Simulation summary

Crystal; Case; Theory; Remark; Result
oxygen interstitial near the heterointerface of an amorphous HfO2 film on amorphous Al2O3; a-HfO2 side, 3.1 Å from interface 1, nearest neighbors 2 Hf and 1 O (q = +2), 3 Hf (q = -2); HSE06; "one site in one model; a metastable level; includes a wider rearrangement of the stack; the defect moves or rebonds away from this site; not converged with the cell's size; this method missed its lab check"; "0/-1 trap level above the valence band edge of amorphous HfO2 1.88 eV; (0/-1) charge transition level below the CBM of amorphous HfO2 3.68 eV; 0/-1 trap level above the valence band edge of amorphous Al2O3 2.04 eV; (0/-1) charge transition level below the CBM of amorphous Al2O3 3.39 eV; -1/-2 trap level above the valence band edge of amorphous HfO2 1.12 eV; (-1/-2) charge transition level below the CBM of amorphous HfO2 4.43 eV"
oxygen interstitial near the heterointerface of an amorphous HfO2 film on amorphous SiO2; a-HfO2, distance to interface 2 = 2.1 Å, q = 0: bonds to 1 Hf + 1 Si, q = -2: bonds to 2 Hf + 1 Si; TASK; "one site in one model; the defect moves or rebonds away from this site; its depth differs with its charge; the same calculation in HSE06 missed its lab check"; 0/-2 trap level above the valence band edge of amorphous HfO2 1.11 eV